{"compound": "In2AlAs3", "space_group": "No. 164", "method": "MS1", "volume [Å³ per atom]": 21.3}
{"compound": "Mg2CoZn2Cu", "space_group": "No. 12", "method": "HISS", "volume [Å³ per atom]": 14.6}
{"compound": "Zn2Ga3AlO8", "space_group": "R-3m", "method": "r2SCAN", "volume [Å³ per atom]": 10.1}
{"compound": "Na3Li3TePo2", "space_group": "No. 44", "method": "PBEsol", "volume [Å³ per atom]": 28.9}
{"compound": "Cs2FeCdC6N6", "space_group": "No. 225", "system": "under 4 GPa", "method": "PET-MAD-S 1.6 (machine-learned potential)", "volume [Å³ per atom]": 18.0}
{"compound": "In2C3N6", "space_group": "C2/m", "system": "+3% uniaxial strain along [100]", "method": "PBEsol", "volume [Å³ per atom]": 11.6}
{"compound": "MgCd2S3", "space_group": "No. 164", "method": "r2SCAN", "volume [Å³ per atom]": 19.5}
{"compound": "NiCuSn2", "space_group": "P-3m1", "method": "r2SCAN", "volume [Å³ per atom]": 17.7}